{"formula": "the gas-phase reaction CH3C(O)CHCCH2 → CH3CO + CH2CCH", "xc": "a collision-limit estimate on r2SCAN-D4//PBE0-D3(BJ) with Lindemann falloff", "remark": "not checked against measurements", "log10 of the upper limit to the rate constant in s⁻¹ at 300 °C in 100 Pa of N2": -7.8}
{"formula": "Mo(PhEt)2 adsorbed on Mo(111)", "case": "PhEt: ethylbenzene", "xc": "RPBE//rev-vdW-DF2", "remark": "the same calculation in rev-vdW-DF2 missed its lab check; some starts fell apart, so it may be short-lived", "E_ads (negative if bound) [eV]": 0.34, "formation energy w.r.t. Mo(s) + CH4(g) + H2(g) [eV]": 19.14}
{"formula": "tetragonal ZrO2:Ti (P42/nmc, Ti at 18.8% of cations)", "case": "zero pressure, one Zr26Ti6O64 SQS", "xc": "hybrid DFT (HSE06)", "remark": "not checked against measurements; the tetragonal cell is distorted, and is tetragonal only on average", "pseudocubic short-axis length [Å]": 5.044, "intermediate pseudocubic lattice parameter [Å]": 5.054, "longest cell edge in the pseudocubic setting [Å]": 5.279}
{"formula": "In-Ga-Zn oxide (amorphous, 5:1:6 metal atomic ratio)", "case": "In atom (bonded to 6 O; to 5 O without the defect; 3.51 Å from the defect) at interstitial H (charge -1; as H on metal; nearest metals In at 1.9 Å, In at 2.0 Å, In at 2.2 Å, Zn at 2.9 Å and In at 3.5 Å)", "xc": "LAK on r2SCAN geometries", "remark": "such values missed their lab check, which had only other elements; a learned potential made the glass; usually not the lowest form at this charge; includes a lasting rearrangement of the glass; the sign means little, as η is near 1", "¹¹⁵In quadrupolar coupling constant C_Q [MHz]": 112}
{"formula": "amorphous In-Ga-Zn oxide (In:Ga:Zn = 4:1:1)", "case": "In atom (bonded to 6 O; 3.61 Å from the defect) at an O vacancy holding one H (charge +1; as H on metal; the missing O was bonded to 2 In, 1 Ga and 1 Zn; nearest metals In at 2.1 Å, Ga at 2.1 Å, In at 2.2 Å, Zn at 2.4 Å and Zn at 3.4 Å)", "xc": "LAK on r2SCAN geometries", "remark": "such values missed their lab check, which had only other elements; a learned potential made the glass", "¹¹⁵In quadrupolar coupling constant C_Q [MHz]": -268}
{"formula": "CO on CO-precovered Ir(111) (precoverage 5.8 nm⁻²)", "case": "surface cell area 1.03 nm²", "xc": "rev-vdW-DF2", "nearest-neighbour C_ads–Ir_surf distance [Å]": 1.85, "d_C–O of the adsorbed species [Å]": 1.16}
{"formula": "Si-I", "case": "As(Si)–Zn(Si), charge 0, spin 1/2, about Cs symmetry, nucleus: As with 3 Si at 2.39 Å and 1 Zn at 2.45 Å, part of the defect, 3.93 Å from the atom with the most spin", "xc": "r2SCAN on HSE06 geometries", "remark": "the isotropic part lacks core polarization; in a test radical the isotropic part was over 25% off the all-electron value", "isotropic hyperfine coupling to arsenic-75 [MHz]": -10.0, "axial hyperfine interaction parameter b for ⁷⁵As (where A∥ = a + 2b) [MHz]": 2.28}
{"formula": "antipolar o-ZrO2 (Pbca) containing 6.25% Gd and 3.12% Ge on a cation basis plus compensating V_O on 1.56% of the O sublattice", "case": "zero pressure, one Zr29Gd2GeO63 SQS", "xc": "r2SCAN+rVV10", "remark": "not checked against measurements", "pseudocubic short-axis length [Å]": 5.060, "intermediate pseudocubic lattice parameter [Å]": 5.086, "longest cell edge in the pseudocubic setting [Å]": 5.268}
{"formula": "gaseous Ga(CF3)3", "case": "name: tris(trifluoromethyl)gallium", "xc": "B2GP-PLYP-D3(BJ)//ωB97X-D3(BJ)", "IE_v [eV]": 11.78}
{"formula": "Be/W co-substituted rutile TiO2 (1 Be and 1 W per 8 f.u., each replacing one Ti)", "case": "lowest in energy of the arrangements tried, cell shape and volume relaxed, space group P1", "xc": "DD-PBE0 on r2SCAN+rVV10 geometries", "remark": "not checked against measurements; the rutile cell is partly reconstructed", "calculated energy band gap [eV]": 3.66}
{"formula": "cubic rocksalt (B1) AlN with 29.2% scandium substitution on the cation sublattice", "case": "zero pressure, one Al34Sc14N48 SQS", "xc": "DFT-LDA", "a-axis length [Å]": 4.156}
{"formula": "the sublimation Ga2(C4H7O3)2(Me)4(s) → Ga2(C4H7O3)2(Me)4(g) (C4H7O3 has SMILES COC(=O)C(C)[O-])", "case": "molecular crystal, space group P21/c, 2 formula units per primitive cell", "xc": "rev-vdW-DF2", "remark": "this method missed its lab check on differences between like compounds; probably too high, as the crystal has no thermal expansion or disorder", "sublimation entropy ΔS_sub at 298 K and 1 bar [J/(mol K)]": 278}
{"formula": "isolated slab with 4 metal-atom layers built from bulk ferroelectric Pca21 Hf0.5Zr0.5O2 in the (111) orientation", "case": "polar c axis, alternating Hf/Zr planes, 1 × (F⁻ added to the positive face, O → F on the negative face) per 45 Å² surface cell", "xc": "one-shot HSE06 on r2SCAN+rVV10 orbitals and geometries", "remark": "this method missed its lab check; the k-mesh can miss a band edge", "ionisation potential from the bulk valence band maximum at the positively polarised face [eV]": 8.38, "IE from the bulk valence band edge (P⁻ face) [eV]": 8.00}
{"formula": "an O vacancy with added F near the interface of amorphous SiO2 on amorphous InGaZnO4", "case": "1.6 Å into the amorphous SiO2 from interface 1", "xc": "DFT (r2SCAN)", "remark": "one site in one model; includes a wider rearrangement of the stack; not checked against measurements", "energy released on binding a free F atom, with the Fermi level at the valence-band maximum of amorphous InGaZnO4 [eV]": 3.99, "binding energy Eb referenced to an isolated F atom, positive for a bound state, for the Fermi level at the middle of the amorphous InGaZnO4 band gap [eV]": 4.75, "binding energy of F relative to a free F atom (positive if bound), Fermi level at the CBM of amorphous InGaZnO4 [eV]": 5.50}
{"formula": "non-crystalline HfO2 carrying 6.7 OH per nm² of surface", "case": "I atom (bonded to C, and to Hf of the surface) of intact adsorbed EtI, adsorbed at a surface density of 0.84 × 10¹⁴ per cm²", "xc": "r2SCAN on r2SCAN+rVV10 geometries", "remark": "one small patch, and a learned potential made the glass", "Bader charge on I in the ground state [e]": -0.06, "final-state Bader charge of I, including the core-hole charge [e]": 0.42, "extra electrons in the adsorbate's Bader volumes with the core hole relative to the ground state (overestimate of charge transfer)": 0.12}
{"formula": "silicon-rich hydrogenated amorphous silicon nitride (SiN:H) with 13% H (modelled as Si52N56H16)", "case": "reaction Si-N + H2 → Si-H + H-N of one molecule with one Si-N bond, at one 1.79 Å bond picked for a low transition state, with the attacked Si bonded to 2 N and 2 Si, and the leaving N to 3 Si at angles of 112° and 115° to the bond", "xc": "r2SCAN on r2SCAN+rVV10 geometries", "remark": "the same calculation in r2SCAN+rVV10 missed its lab check on reaction energies; the glass is a bond-switching model; the attacked bond doesn't fully break", "product-state energy with the free molecule plus empty glass as the zero of energy (negative = more stable) [eV]": 0.76}
{"formula": "In-Ga-Zn oxide (amorphous, 1:3:2 metal atomic ratio)", "case": "In atom (bonded to 5 O; 3.31 Å from the defect) at an O vacancy holding two H (charge +2; as one H on metal and a hydroxyl; the missing O was bonded to 2 In, 1 Ga and 1 Zn; nearest metals Ga at 1.7 Å, In at 2.2 Å, Zn at 2.6 Å, In at 2.7 Å and Ga at 3.7 Å)", "xc": "LAK on r2SCAN geometries", "remark": "such values missed their lab check, which had only other elements; a learned potential made the glass; the sign means little, as η is near 1", "¹¹⁵In quadrupolar coupling constant C_Q [MHz]": 201}
{"formula": "O2 as a molecular interstitial in an amorphous oxide with cation composition Ga:Zn = 1:2", "case": "site: beside a void, form at q = 0: triplet O2, metal bonds: none on either O, EC − EF = 0 eV, reference: O2(g)", "xc": "HISS", "remark": "a learned potential made the glass; not checked against measurements, and a related check on crystals missed; without dispersion; one site in one model; includes a lasting rearrangement of the glass", "defect formation energy E^f[X^q] for q = -2 [eV]": -2.20}
{"formula": "Ru", "sg": "P63/mmc", "case": "randomly placed interstitial N atoms, 6.2 per 100 lattice sites", "xc": "DFT (PBEsol)", "typical nearest-neighbour N–N separation [Å]": 3.25, "typical distance d(N–Ru) to the closest Ru atom [Å]": 1.99, "typical nearest-neighbour Ru–Ru separation [Å]": 2.59}
{"formula": "gas-phase ion-pair formation e⁻ + ZrF4(py) → ZrF3(py)⁺ + F⁻ + e⁻", "case": "py: pyridine", "xc": "r2SCAN-D4//ωB97X-D3(BJ)", "remark": "not checked against measurements", "0 K thermochemical threshold energy [eV]": 8.82}
{"formula": "low-density a-InGaZnO4 model with ρ = 5.53 g·cm⁻³", "case": "Ga atom (bonded to 4 O; 3.61 Å from the defect) at an O vacancy (charge +2; the missing O was bonded to 1 Ga and 3 Zn; nearest metals Ga at 2.3 Å, Zn at 2.6 Å, Zn at 3.1 Å, Zn at 3.5 Å and Ga at 3.6 Å)", "xc": "DFT (r2SCAN)", "remark": "such values missed their lab check; a learned potential made the glass", "gallium-71 quadrupolar coupling C_Q [MHz]": -22.3, "quadrupole asymmetry parameter η": 0.69}
{"formula": "one Ta atom on suspended single-layer 1H-WSe2 with two adjacent Se2 double vacancies, each an empty column", "xc": "HSE06+rVV10 on r2SCAN+rVV10 geometries", "remark": "the same calculation in r2SCAN+rVV10 missed its lab check", "Eb at the lowest-energy site, relative to the free atom (positive = bound) [eV]": 7.41, "saddle-point energy for passing through, measured from the free-atom limit [eV]": -6.11, "energy of the lowest-energy site referenced to the adatom on the pristine sheet [eV]": -5.56, "relative energy of the pass-through transition state (zero: adatom on pristine sheet) [eV]": -4.26}
{"formula": "NH2-covered α-cristobalite SiO2(101) (coverage 4.9 nm⁻²)", "case": "reaction N-H* + InMe3 → N-InMe2* + CH4 (first ligand exchange), 1.63 nm² supercell", "xc": "transition-state theory on rev-vdW-DF2//r2SCAN+rVV10", "remark": "r2SCAN+rVV10 missed its lab check on barriers; the surface is metastable, as it has a lower form", "log10 surface reaction rate constant (s⁻¹, from the adsorbed state, 100 °C)": -2.6, "log10 surface reaction rate constant (s⁻¹, from the adsorbed state, 200 °C)": 0.7, "log10 surface reaction rate constant (s⁻¹, from the adsorbed state, 300 °C)": 2.8, "log10 surface reaction rate constant (s⁻¹, from the adsorbed state, 400 °C)": 4.3}
{"formula": "indium zinc oxide (amorphous, 1 In per 3 Zn)", "case": "Zn atom (neighbours O at 1.93, 1.95 and 2.07 Å; H at 1.77 Å; nearest metal Zn at 2.96 Å; 1.77 Å from the defect) at an O vacancy holding one H (charge +1; as H on metal; the missing O was bonded to 3 In and 1 Zn; nearest metals Zn at 2.0 Å, In at 2.1 Å, In at 2.2 Å, In at 2.7 Å and Zn at 2.8 Å)", "xc": "LAK on r2SCAN geometries", "remark": "such values missed their lab check; a learned potential made the glass", "nuclear quadrupole coupling constant C_Q of ⁶⁷Zn [MHz]": 24.7, "quadrupole asymmetry parameter η": 0.66}